Calculated properties

Compound & Case & Method & Remark & Result \\
\hline
4H-SiC (P63mc) doped with lead to 1.3×10²¹ cm⁻³ (2.78% of the carbon sites) & neutral dopant in a periodic supercell, hexagonal site with 4 Si neighbors, undoped r2SCAN lattice parameters, 3m site symmetry, without SOC & TASK on r²SCAN geometries & not checked against measurements; another form is close in energy, and other methods may prefer it & folding-corrected conduction band slope dE/dk relative to the undoped band's, at the energy one electron per dopant would fill up to 0.96; conduction-band spectral weight after unfolding, at the energy one electron per impurity atom would reach 71 %; site-projected CB weight on Pb (at the filling level for 1 electron/dopant) 5.2 %; projected weight of the undoped conduction band on the atom to be replaced, at the level one electron per dopant would reach 0.7 % \\
P-substituted InGaZnO$_4$ (R3m, 11.1% of the Ga sublattice, 1.4×10²¹ cm⁻³) & periodically doped crystal, Ga and Zn segregated by layer, neutral dopants in a C$_s$ configuration, cell held at the pristine r2SCAN size and shape, no spin-orbit interaction & TASK on r²SCAN geometries & not checked against measurements; another form is close in energy, and other methods may prefer it & doped-to-undoped band velocity ratio at the Fermi surface, corrected for supercell band folding 1; Bloch character of the unfolded band at the Fermi energy 94 %; relative P weight in the band's Fermi-surface states 1.9 %; contribution of the replaced host atom to the band at the Fermi surface before doping 2.2 % \\
cubic SrTiO3 (Pm-3m) with Si on 3.7% of the Ti sites (6.2×10²⁰ cm⁻³) & periodic array of neutral dopants, at the undoped r2SCAN lattice, no spin-orbit coupling & LAK on r²SCAN geometries & not checked against measurements & folding-corrected conduction band slope dE/dk relative to the undoped band's, at the energy one electron per dopant would fill up to 0.99; conduction-band spectral weight after unfolding, at the energy one electron per impurity atom would reach 92 %; site-projected CB weight on Si (at the filling level for 1 electron/dopant) 0.0 %; projected weight of the undoped conduction band on the atom to be replaced, at the level one electron per dopant would reach 3.6 % \\
CdTe (F-43m) with Na replacing 3.12% of the Cd atoms (4.5×10²⁰ cm⁻³) & periodic dopant array, charge state q = 0, cell fixed to the undoped r2SCAN+rVV10 lattice, no SOC & LAK on r²SCAN geometries & not checked against measurements & doped-to-undoped band velocity ratio at the Fermi surface, corrected for supercell band folding 0.95; Bloch character of the unfolded band at the Fermi energy 94 %; relative Na weight in the band's Fermi-surface states 0.1 %; contribution of the replaced host atom to the band at the Fermi surface before doping 0.5 % \\
InAs (F-43m) with Sc replacing 3.12% of the In atoms (5.6×10²⁰ cm⁻³) & periodic dopant array, charge state q = 0, cell fixed to the undoped r2SCAN+rVV10 lattice, no SOC & LAK on r²SCAN geometries & not checked against measurements & folding-corrected conduction band slope dE/dk relative to the undoped band's, at the energy one electron per dopant would fill up to 0.85; conduction-band spectral weight after unfolding, at the energy one electron per impurity atom would reach 81 %; site-projected CB weight on Sc (at the filling level for 1 electron/dopant) 7.3 %; projected weight of the undoped conduction band on the atom to be replaced, at the level one electron per dopant would reach 1.9 % \\
rutile GeO$_2$:Sn (P42/mnm) with Sn_Ge on 4.17% of Ge sites, 1.5×10²¹ cm⁻³ & non-SOC calculation, ordered array of neutral impurities, host at its undoped r2SCAN lattice constants & HSE06 on r²SCAN geometries & not checked against measurements & folding-corrected conduction band slope dE/dk relative to the undoped band's, at the energy one electron per dopant would fill up to 0.99; conduction-band spectral weight after unfolding, at the energy one electron per impurity atom would reach 99 %; site-projected CB weight on Sn (at the filling level for 1 electron/dopant) 1.6 %; projected weight of the undoped conduction band on the atom to be replaced, at the level one electron per dopant would reach 2.4 % \\
GaAlAs2 (P-4m2) with Mg on 6.25% of the Ga sites (6.8×10²⁰ cm⁻³) & ordered alloy, periodic array of neutral dopants, at the undoped r2SCAN lattice, no spin-orbit coupling & TASK on r²SCAN geometries & not checked against measurements & doped-to-undoped band velocity ratio at the Fermi surface, corrected for supercell band folding 0.95; Bloch character of the unfolded band at the Fermi energy 95 %; relative Mg weight in the band's Fermi-surface states 0.5 %; contribution of the replaced host atom to the band at the Fermi surface before doping 0.9 % \\
BAs (F-43m) with S replacing 1.56% of the As atoms (5.7×10²⁰ cm⁻³) & non-SOC calculation, ordered array of neutral impurities, host at its undoped r2SCAN lattice constants & LAK on r²SCAN geometries & not checked against measurements & doped-to-undoped band velocity ratio at the Fermi surface, corrected for supercell band folding 0.93; Bloch character of the unfolded band at the Fermi energy 80 %; relative S weight in the band's Fermi-surface states 6.8 %; contribution of the replaced host atom to the band at the Fermi surface before doping 0.9 % \\